Calculated properties

## Al2S3 [R-3c], (0001) surface, ending in Al over 3 S, from the bulk band edges
DFT-HSE06 results
IP: 7.7 eV

## B₂BeC₂ [Pmmn, No. 59], (010) slab, terminated by Be over B₄C₄, from the bulk band edges
DFT-HSE06 results
IP: 4.2 eV

## Sr3CaMnO6 [R-3c], (01-12) surface, ending in half a plane of SrCa over O, from the bulk band edges
r2SCAN+U results
IP: 2.7 eV

## barium silver telluride BaAg₂Te₂ [Pnma, No. 62], (100) slab, terminated by Ba over Te, from the bulk band edges
r2SCAN+rVV10 results
IP: 3.7 eV

## lithium strontium niobium nitride Li₃Sr₂NbN₄ [Pnnm, No. 58], (010) slab, terminated by half a plane of N over half a plane of Sr, half a plane of N and Li₂Nb, from the bulk band edges
DFT-HSE06 results
IP: 4.7 eV

## olivine-type GeMg₂S₄, (201) slab, terminated by S (out of 3 S) over half a plane of Mg, MgS, 2 S (out of 3 S) and Ge, from the bulk band edges
DFT-r2SCAN results
IP: 6.5 eV

## cadmium zinc telluride CdZn₂Te₃ [Cc, No. 9], (101) slab, terminated by Te over CdZn₂Te, from the bulk band edges
DFT-HSE06 results
IP: 5.7 eV

## intermetallic Na₂AuBi [Cmcm, No. 63], (310) slab, terminated by Na over Bi, Na and 2 Au, from the bulk band edges
r2SCAN+rVV10 results
IP: 2.6 eV